1. CoCuGa₃ (P3m1): r2SCAN magnetic moment 0.00 μB per atom
2. AuZn₂In (Pmmn): r²SCAN+rVV10 magnetic moment 0.00 μB per atom
3. Ca₃Fe₄Ru₂Si₆ (C2/m): r2SCAN magnetic moment 0.00 μB per atom
4. TaV₂In (R-3m): r2SCAN magnetic moment 0.02 μB per atom
5. Ca₃Sb (Cmcm): r2SCAN (remark: the magnetic order is undecided) magnetic moment 0.01 μB per atom
6. NiV₂Cl₆ (C2/m): r²SCAN+U magnetic moment 0.00 μB per atom
7. ZnRuF₇ (Imma): r²SCAN+rVV10 magnetic moment 0.00 μB per atom
8. magnesium dititanate (C2/m): r2SCAN magnetic moment 0.00 μB per atom
9. AgCu₂SbS₄ (I-42m): r2SCAN magnetic moment 0.00 μB per atom
10. MgMn₂N₂ (C2/m): r2SCAN magnetic moment 0.00 μB per atom
11. FeCo₄Al (C2/m): r2SCAN magnetic moment 1.61 μB per atom
12. SnTeS₄ (P-3m1): r²SCAN+rVV10 magnetic moment 0.00 μB per atom
13. Na₂Li₂NiCo₂W₂O₁₁ (C2): r²SCAN+U (remark: the magnetic order is undecided) magnetic moment 0.10 μB per atom
14. Mn₇C (C2/m): r2SCAN magnetic moment 0.39 μB per atom
15. MgMn₄Te₅ (I4/mmm): r²SCAN+rVV10 magnetic moment 0.00 μB per atom
16. Ti₆Mo₂Mn₁₁ (P-6m2): r2SCAN magnetic moment 0.00 μB per atom